rhombohedral BaSeF6 [#166] by HSE06 -> high-frequency dielectric constant ε_∞ 2.65, index of refraction 1.63, birefringence 0.054, reflectance in the transparent region below the gap 0.057, electronic polarizability 10.1 Å³ per formula unit
AlHf2N MAX phase by r2SCAN -> phonon energy at which the cumulative resistivity at 77 K reaches 50% of its total 17 meV
monoclinic MoO2(HPO4)·H2O [#11] by r2SCAN+rVV10 -> shortest H–O distance 0.97 Å, shortest P–O distance 1.50 Å, shortest Mo–O distance 1.69 Å
orthorhombic Ti4FeMgO10 [#38] by r2SCAN+U -> c_V(298 K) 0.685 J/(g K)
monoclinic PdCuP2O7 [#15] by r2SCAN -> phonon free energy at 50 K 91 meV per atom, phonon free energy at 100 K 89 meV per atom, phonon free energy at 200 K 81 meV per atom, phonon free energy at 298 K 67 meV per atom, phonon free energy at 600 K -8 meV per atom, phonon free energy at 1000 K -158 meV per atom
Ruddlesden–Popper TiPrNaO4 by r2SCAN (remark: 4f levels left out) -> calculated energy gap 3.03 eV
chalcopyrite GaAgSe2 by r2SCAN -> dE_g/dT at 300 K -0.08 meV/K, energy gap shift due to zero-point motion -49 meV, band-gap renormalisation ΔE_g at T = 300 K -49 meV, thermal shift of the energy gap on going from 0 to 300 K 0.00 meV, average electronic dielectric constant 7.80 [experiment: electronic permittivity 6.8 (298 K)]
In5S5Br [Pmn21] by r2SCAN -> elastic tensor component C11 81.9 GPa, elastic tensor component C12 23.2 GPa, elastic tensor component C13 27.3 GPa, elastic tensor component C22 67.9 GPa, elastic tensor component C23 27.2 GPa, elastic tensor component C33 40.3 GPa